Relaxed structures from a DFT study of the reaction ZnEt* → Zn* + Et* (further dissociation; following ZnEt2 → ZnEt* + Et*; the grafted Zn is bonded to three Pt of the surface) on bare Pt(111)

They can include metastable forms and reference structures, such as a clean host or a free molecule. Learned potentials proposed many of the starting structures, and made any amorphous part.

A slab (C4H10Pt64Zn), relaxed in r2SCAN+rVV10 with the first 32 atoms held:
79
Lattice="11.1024 0 0 -5.5512 9.615 0 0 0 25" pbc="T T F"
Pt 0 1.602 6
Pt 2.776 1.602 6
Pt 5.551 1.602 6
Pt 8.327 1.602 6
Pt -1.388 4.006 6
Pt 1.388 4.006 6
Pt 4.163 4.006 6
Pt 6.939 4.006 6
Pt -2.776 6.41 6
Pt 0 6.41 6
Pt 2.776 6.41 6
Pt 5.551 6.41 6
Pt -4.163 8.814 6
Pt -1.388 8.814 6
Pt 1.388 8.814 6
Pt 4.163 8.814 6
Pt 1.388 0.801 8.266
Pt 4.163 0.801 8.266
Pt 6.939 0.801 8.266
Pt 9.715 0.801 8.266
Pt 0 3.205 8.266
Pt 2.776 3.205 8.266
Pt 5.551 3.205 8.266
Pt 8.327 3.205 8.266
Pt -1.388 5.609 8.266
Pt 1.388 5.609 8.266
Pt 4.163 5.609 8.266
Pt 6.939 5.609 8.266
Pt -2.776 8.012 8.266
Pt 0 8.012 8.266
Pt 2.776 8.012 8.266
Pt 5.551 8.012 8.266
Pt 5.545 0.013 10.511
Pt 8.331 0.004 10.504
Pt 1.391 2.405 10.508
Pt 4.166 2.401 10.521
Pt 6.931 2.406 10.521
Pt 9.713 2.401 10.504
Pt -0.002 4.809 10.505
Pt 2.78 4.806 10.506
Pt 5.554 4.811 10.516
Pt 8.32 4.813 10.502
Pt -4.165 7.231 10.544
Pt -1.39 7.217 10.507
Pt 1.387 7.218 10.506
Pt 4.165 7.211 10.508
Pt -5.532 9.606 10.544
Pt -2.792 9.609 10.543
Pt -0.006 1.617 12.783
Pt 2.769 1.607 12.794
Pt 8.334 1.603 12.794
Pt -1.387 4.016 12.787
Pt 1.384 4.016 12.788
Pt 4.139 4.022 12.813
Pt 6.963 4.02 12.811
Pt -2.774 6.41 12.786
Pt -0.002 6.416 12.787
Pt 2.771 6.413 12.788
Pt 5.549 6.421 12.796
Pt -1.382 8.819 12.786
Pt 1.383 8.817 12.788
Pt 4.152 8.818 12.782
Pt 5.552 1.588 12.851
Pt -4.164 8.82 12.999
Zn 5.547 3.187 14.805
C -4.101 8.801 15.07
H -3.936 7.752 15.325
H -3.206 9.375 15.321
H 0.049 0.794 15.48
H 4.864 8.797 15.46
C -5.337 9.357 15.731
H 5.341 5.933 15.978
H 7.021 5.454 16.197
C 5.597 3.867 16.637
C 6.013 5.334 16.602
H -5.223 9.289 16.821
H 4.597 3.734 17.056
H 6.294 3.255 17.212
H 6.005 5.776 17.605

A slab (C4H10Pt64Zn), relaxed in r2SCAN+rVV10 with the first 32 atoms held:
79
Lattice="11.1024 0 0 -5.5512 9.615 0 0 0 25" pbc="T T F"
Pt 0 1.602 6
Pt 2.776 1.602 6
Pt 5.551 1.602 6
Pt 8.327 1.602 6
Pt -1.388 4.006 6
Pt 1.388 4.006 6
Pt 4.163 4.006 6
Pt 6.939 4.006 6
Pt -2.776 6.41 6
Pt 0 6.41 6
Pt 2.776 6.41 6
Pt 5.551 6.41 6
Pt -4.163 8.814 6
Pt -1.388 8.814 6
Pt 1.388 8.814 6
Pt 4.163 8.814 6
Pt 1.388 0.801 8.266
Pt 4.163 0.801 8.266
Pt 6.939 0.801 8.266
Pt 9.715 0.801 8.266
Pt 0 3.205 8.266
Pt 2.776 3.205 8.266
Pt 5.551 3.205 8.266
Pt 8.327 3.205 8.266
Pt -1.388 5.609 8.266
Pt 1.388 5.609 8.266
Pt 4.163 5.609 8.266
Pt 6.939 5.609 8.266
Pt -2.776 8.012 8.266
Pt 0 8.012 8.266
Pt 2.776 8.012 8.266
Pt 5.551 8.012 8.266
Pt 5.547 0.015 10.51
Pt 8.332 0.002 10.505
Pt 1.397 2.404 10.5
Pt 6.939 2.402 10.533
Pt 9.716 2.398 10.505
Pt 0.003 4.805 10.5
Pt 2.799 4.794 10.532
Pt 8.313 4.803 10.509
Pt -4.16 7.221 10.533
Pt -1.385 7.21 10.5
Pt 1.391 7.21 10.5
Pt 4.167 7.204 10.499
Pt -5.524 9.599 10.538
Pt -2.784 9.609 10.536
Pt 4.172 2.417 10.554
Pt 5.541 4.788 10.558
Pt 0.028 1.608 12.777
Pt 2.773 1.599 12.787
Pt 5.509 1.567 12.832
Pt 8.405 1.558 12.8
Pt -1.365 4.012 12.786
Pt 1.387 4.012 12.78
Pt 6.954 4.057 12.832
Pt -2.754 6.409 12.783
Pt 0.007 6.406 12.791
Pt 2.77 6.41 12.783
Pt 5.557 6.416 12.778
Pt -1.38 8.796 12.783
Pt 1.392 8.794 12.785
Pt 4.171 8.789 12.776
Pt 4.142 4.022 13.023
Pt -4.154 8.81 12.99
Zn 7.012 2.352 14.649
C 3.931 4.058 15.084
C -4.095 8.754 15.059
H 2.862 4.203 15.261
H -4.037 7.691 15.306
H -3.145 9.229 15.32
H 4.194 3.045 15.403
H 0.223 0.876 15.484
H 4.482 6.122 15.467
H 4.883 8.964 15.465
H 5.825 4.989 15.621
C -5.266 9.427 15.734
C 4.752 5.113 15.791
H -5.151 9.346 16.824
H 4.568 5.051 16.872

A slab (C4H10Pt64Zn), relaxed in r2SCAN+rVV10 with the first 32 atoms held:
79
Lattice="11.1024 0 0 -5.5512 9.615 0 0 0 25" pbc="T T F"
Pt 0 1.602 6
Pt 2.776 1.602 6
Pt 5.551 1.602 6
Pt 8.327 1.602 6
Pt -1.388 4.006 6
Pt 1.388 4.006 6
Pt 4.163 4.006 6
Pt 6.939 4.006 6
Pt -2.776 6.41 6
Pt 0 6.41 6
Pt 2.776 6.41 6
Pt 5.551 6.41 6
Pt -4.163 8.814 6
Pt -1.388 8.814 6
Pt 1.388 8.814 6
Pt 4.163 8.814 6
Pt 1.388 0.801 8.266
Pt 4.163 0.801 8.266
Pt 6.939 0.801 8.266
Pt 9.715 0.801 8.266
Pt 0 3.205 8.266
Pt 2.776 3.205 8.266
Pt 5.551 3.205 8.266
Pt 8.327 3.205 8.266
Pt -1.388 5.609 8.266
Pt 1.388 5.609 8.266
Pt 4.163 5.609 8.266
Pt 6.939 5.609 8.266
Pt -2.776 8.012 8.266
Pt 0 8.012 8.266
Pt 2.776 8.012 8.266
Pt 5.551 8.012 8.266
Pt 5.547 0.015 10.51
Pt 8.33 0.004 10.505
Pt 1.396 2.405 10.5
Pt 6.938 2.404 10.534
Pt 9.715 2.399 10.505
Pt 0.001 4.807 10.499
Pt 2.798 4.795 10.532
Pt 8.31 4.804 10.51
Pt -4.161 7.223 10.533
Pt -1.386 7.211 10.5
Pt 1.39 7.212 10.499
Pt 4.166 7.205 10.498
Pt -5.525 9.601 10.538
Pt -2.785 9.61 10.536
Pt 4.172 2.418 10.554
Pt 5.54 4.789 10.558
Pt 0.025 1.611 12.777
Pt 2.772 1.601 12.786
Pt 5.509 1.569 12.833
Pt 8.402 1.561 12.801
Pt -1.369 4.014 12.787
Pt 1.383 4.013 12.778
Pt 6.951 4.061 12.836
Pt -2.756 6.412 12.783
Pt 0.004 6.409 12.791
Pt 2.768 6.412 12.781
Pt 5.555 6.419 12.777
Pt -1.381 8.799 12.784
Pt 1.391 8.796 12.787
Pt 4.169 8.792 12.775
Pt 4.14 4.023 13.021
Pt -4.157 8.813 12.989
Zn 7.011 2.36 14.652
C 3.924 4.062 15.082
C -4.097 8.762 15.058
H 2.847 4.136 15.252
H -4.008 7.701 15.306
H -3.162 9.265 15.319
H 4.252 3.072 15.414
H 4.328 6.162 15.445
H 0.17 0.848 15.481
H 4.875 8.91 15.457
H 5.748 5.124 15.614
C -5.288 9.402 15.731
C 4.668 5.178 15.779
H -5.174 9.323 16.821
H 4.486 5.114 16.86

A slab (C4H10Pt64Zn), relaxed in r2SCAN+rVV10 with the first 32 atoms held:
79
Lattice="11.1024 0 0 -5.5512 9.615 0 0 0 25" pbc="T T F"
Pt 0 1.602 6
Pt 2.776 1.602 6
Pt 5.551 1.602 6
Pt 8.327 1.602 6
Pt -1.388 4.006 6
Pt 1.388 4.006 6
Pt 4.163 4.006 6
Pt 6.939 4.006 6
Pt -2.776 6.41 6
Pt 0 6.41 6
Pt 2.776 6.41 6
Pt 5.551 6.41 6
Pt -4.163 8.814 6
Pt -1.388 8.814 6
Pt 1.388 8.814 6
Pt 4.163 8.814 6
Pt 1.388 0.801 8.266
Pt 4.163 0.801 8.266
Pt 6.939 0.801 8.266
Pt 9.715 0.801 8.266
Pt 0 3.205 8.266
Pt 2.776 3.205 8.266
Pt 5.551 3.205 8.266
Pt 8.327 3.205 8.266
Pt -1.388 5.609 8.266
Pt 1.388 5.609 8.266
Pt 4.163 5.609 8.266
Pt 6.939 5.609 8.266
Pt -2.776 8.012 8.266
Pt 0 8.012 8.266
Pt 2.776 8.012 8.266
Pt 5.551 8.012 8.266
Pt 5.546 0.025 10.528
Pt 8.328 0.006 10.496
Pt 1.395 2.407 10.501
Pt 9.709 2.403 10.496
Pt -0.002 4.809 10.499
Pt 2.789 4.802 10.511
Pt 5.553 4.814 10.532
Pt 8.309 4.804 10.51
Pt -4.165 7.231 10.545
Pt -1.389 7.214 10.498
Pt 1.387 7.217 10.5
Pt 4.166 7.21 10.511
Pt -5.53 9.609 10.542
Pt -2.789 9.61 10.532
Pt 4.183 2.399 10.551
Pt 6.912 2.404 10.56
Pt -0.005 1.623 12.783
Pt 2.768 1.609 12.781
Pt 8.338 1.603 12.782
Pt -1.376 4.016 12.787
Pt 1.371 4.019 12.787
Pt 4.107 3.988 12.825
Pt 6.99 3.989 12.835
Pt -2.761 6.419 12.78
Pt -0.002 6.416 12.788
Pt 2.757 6.426 12.785
Pt 5.549 6.495 12.804
Pt -1.383 8.811 12.77
Pt 1.385 8.812 12.782
Pt 4.143 8.841 12.78
Pt 5.553 1.578 13.026
Pt -4.154 8.849 13.002
Zn 5.531 4.879 14.65
C 5.471 1.354 15.084
C -4.055 8.876 15.069
H 5.072 0.349 15.245
H -3.866 7.836 15.346
H -3.166 9.468 15.301
H 4.718 2.077 15.411
H 7.533 0.799 15.472
H 0.08 0.858 15.471
H 4.918 8.854 15.499
H 7.223 2.527 15.632
C -5.287 9.429 15.745
C 6.792 1.536 15.796
H -5.151 9.39 16.834
H 6.642 1.403 16.876

A slab (C4H10Pt64Zn), relaxed in r2SCAN+rVV10 with the first 32 atoms held:
79
Lattice="11.1024 0 0 -5.5512 9.615 0 0 0 25" pbc="T T F"
Pt 0 1.602 6
Pt 2.776 1.602 6
Pt 5.551 1.602 6
Pt 8.327 1.602 6
Pt -1.388 4.006 6
Pt 1.388 4.006 6
Pt 4.163 4.006 6
Pt 6.939 4.006 6
Pt -2.776 6.41 6
Pt 0 6.41 6
Pt 2.776 6.41 6
Pt 5.551 6.41 6
Pt -4.163 8.814 6
Pt -1.388 8.814 6
Pt 1.388 8.814 6
Pt 4.163 8.814 6
Pt 1.388 0.801 8.266
Pt 4.163 0.801 8.266
Pt 6.939 0.801 8.266
Pt 9.715 0.801 8.266
Pt 0 3.205 8.266
Pt 2.776 3.205 8.266
Pt 5.551 3.205 8.266
Pt 8.327 3.205 8.266
Pt -1.388 5.609 8.266
Pt 1.388 5.609 8.266
Pt 4.163 5.609 8.266
Pt 6.939 5.609 8.266
Pt -2.776 8.012 8.266
Pt 0 8.012 8.266
Pt 2.776 8.012 8.266
Pt 5.551 8.012 8.266
Pt 5.547 0.015 10.51
Pt 8.331 0.003 10.505
Pt 1.397 2.405 10.5
Pt 6.938 2.403 10.533
Pt 9.716 2.399 10.505
Pt 0.002 4.806 10.499
Pt 2.799 4.795 10.532
Pt 8.312 4.803 10.51
Pt -4.161 7.222 10.532
Pt -1.385 7.211 10.5
Pt 1.391 7.211 10.499
Pt 4.166 7.205 10.498
Pt -5.524 9.6 10.538
Pt -2.784 9.609 10.536
Pt 4.172 2.418 10.554
Pt 5.541 4.788 10.557
Pt 0.026 1.609 12.777
Pt 2.773 1.6 12.786
Pt 5.509 1.568 12.832
Pt 8.404 1.56 12.799
Pt -1.367 4.013 12.786
Pt 1.384 4.012 12.779
Pt 6.953 4.059 12.833
Pt -2.756 6.411 12.782
Pt 0.006 6.408 12.79
Pt 2.77 6.411 12.782
Pt 5.556 6.418 12.777
Pt -1.38 8.798 12.783
Pt 1.392 8.794 12.786
Pt 4.171 8.791 12.775
Pt 4.14 4.023 13.021
Pt -4.156 8.812 12.989
Zn 7.011 2.356 14.65
C 3.927 4.061 15.082
C -4.093 8.757 15.058
H 2.853 4.176 15.254
H -4.019 7.694 15.304
H -3.151 9.246 15.317
H 4.218 3.058 15.406
H 0.199 0.859 15.486
H 4.404 6.142 15.467
H 4.882 8.934 15.464
H 5.79 5.057 15.607
C -5.273 9.411 15.734
C 4.715 5.143 15.784
H -5.157 9.329 16.824
H 4.542 5.07 16.867
